rev-vdW-DF2 gives the band of the symmetric Si-C stretch of CH3 bonded to Si (mixed with the symmetric Si-O stretch of O bonded to two Si; motion of the slab's own bonds; one mode per cell) at the reacting site after the step O-H* + SiMe3(OEt) → O-SiMe3* + EtOH on amorphous SiO2 with 4.1 OH per nm² (1.5 nm² cell) (remark: not checked against measurements; one small patch, and a learned potential made the glass; the product may have lower forms; less sure, as it couples to atoms that were held) an infrared intensity per cell for polarization perpendicular to the surface of 5.8 km/mol.
DFT-PBEsol predicts that the band of the symmetric N-H stretch of weakly hydrogen-bonded NH2 bonded to Si (one mode per cell) at the reacting site after the step N-H* + N-HfCl3* → (N)2HfCl2* + HCl (earlier: HfCl4 binds at N-H and loses Cl as HCl) on β-Si3N4(0001) with 6.0 NH2 and 6.0 NH per nm² (1.5 nm² cell) (remark: not checked against measurements; another conformer than in r2SCAN+rVV10; the product may have lower forms) has an infrared intensity per cell for polarization perpendicular to the surface of 1.4 km/mol.
r2SCAN+rVV10 gives the band of the antisymmetric Mo-O stretch of O bonded to Mo and Si (mixed with the Si-O stretch of O bonded to Mo and Si; one mode per cell) at the reacting site after the step O-H* + O-MoO2Cl* → (O)2MoO2* + HCl (earlier: MoO2Cl2 binds at O-H and loses Cl as HCl) on Si(100)-(2×1) with coadsorbed OH and H (one pair per dimer, all OH along one edge of the dimer row) (1.2 nm² cell) (remark: not checked against measurements; the product may have lower forms) an infrared intensity per cell for polarization perpendicular to the surface of 0.2 km/mol.
r2SCAN+rVV10 predicts that the band of the C-C stretch of CH bonded to two C and Ru (mixed with the bend of CH bonded to two C and Ru; the higher in wavenumber of 2 such; one mode per cell) at the reacting site before the step C5H5* + H* → CpH (earlier: CpH dissociates at a bond to H) on bare Ru(0001) surface (1.0 nm² cell) (remark: not checked against measurements) has an infrared intensity per cell for polarization perpendicular to the surface of 0.0 km/mol.